crystal, system, functional, remark, Co 2p3/2 chemical shift referenced to the substrate's own Co 2p3/2 line [eV], initial-state contribution to the substrate-referenced cobalt 2p3/2 binding-energy shift [eV], final-state contribution to the Co 2p3/2 core-level shift relative to the substrate peak [eV]
clean Co(0001) surface, "surface Co atom (bonded to 9 Co, and to C and O of the adsorbate; 0.1 Å above the adsorbate-free surface's top heavy atom) beside intact adsorbed MeCHO, coverage 1.19 per nm²", r2SCAN ΔSCF on r2SCAN+rVV10 geometries, about the mean of a spin-split line, 0.00, -0.15, 0.15
"bare CoSi2(111), ending in a Si-Co-Si trilayer", "surface Co atom (bonded to 6 Si, and to C and Al of the adsorbate; level with the adsorbate-free surface's top heavy atom) beside intact adsorbed AlEt3, coverage 0.91 per nm²", r2SCAN ΔSCF on r2SCAN+rVV10 geometries, "its lab check passed, but had no case like this; at best metastable, as a reacted form is lower", -0.08, 0.15, -0.23